ordered Si0.5Sn0.5 (space group Cm), Ga_Sn defect (next to 4 Si), doped with 6.25% gallium
functional: DFT-r2SCAN
density of electronic states g(E) within roughly 0.4 eV on either side of the Fermi level: 0.112 states/eV per atom

B2 PdCu (space group Pm-3m), As_Pd defect, substituted fraction x = 1/16
functional: HISS
remark: doubtful
density of electronic states g(E) within roughly 0.4 eV on either side of the Fermi level: 0.185 states/eV per atom

Nb4WSe10 (space group Cm), V_Nb^{×} defect (site 4 of 4), cell size N_atoms = 45
functional: DFT-HSE06
density of electronic states g(E) within roughly 0.4 eV on either side of the Fermi level: 0.488 states/eV per atom

kotulskite (PdTe) (space group P63/mmc), Se substituting for Te, 1 in 16
functional: DFT-PBEsol
density of electronic states g(E) within roughly 0.4 eV on either side of the Fermi level: 0.497 states/eV per atom

BaInP (space group P4/nmm)
functional: r²SCAN+D3(BJ)
density of electronic states g(E) within roughly 0.4 eV on either side of the Fermi level: 0.241 states/eV per atom

LaZr2Ga2 (space group I4/mmm), Ga_La^{×} defect, cell size N_atoms = 25
functional: DFT-HSE06
density of electronic states g(E) within roughly 0.4 eV on either side of the Fermi level: 0.867 states/eV per atom

Ca2Ag4Al5 (space group Fmmm), Cd_Al defect (site 3 of 3), substituted fraction x = 1/15
functional: r²SCAN+rVV10
density of electronic states g(E) within roughly 0.4 eV on either side of the Fermi level: 0.297 states/eV per atom

ZrTaAlC (space group P63mc), O substituting for C, 25% O
functional: DFT-HSE06
density of electronic states g(E) within roughly 0.4 eV on either side of the Fermi level: 0.251 states/eV per atom

Nb7Mo (space group P4/mmm), V_Nb^{×} defect (site 3 of 4), cell size N_atoms = 32
functional: DFT-HSE06
density of electronic states g(E) within roughly 0.4 eV on either side of the Fermi level: 1.005 states/eV per atom

La3Pd5Si (space group C2/m), Cu_Pd defect (12-fold site), substituted fraction x = 1/20
functional: SCAN+rVV10
density of electronic states g(E) within roughly 0.4 eV on either side of the Fermi level: 0.473 states/eV per atom

Ti2V3Fe (space group R-3m), Nb substituting for Ti, 25% Nb
functional: DFT (LDA)
density of electronic states g(E) within roughly 0.4 eV on either side of the Fermi level: 0.896 states/eV per atom

Ti6Ir7Al16 (space group Fm-3m), V_Ti^{×} defect, cell size N_atoms = 29
functional: HISS+SOC
density of electronic states g(E) within roughly 0.4 eV on either side of the Fermi level: 0.321 states/eV per atom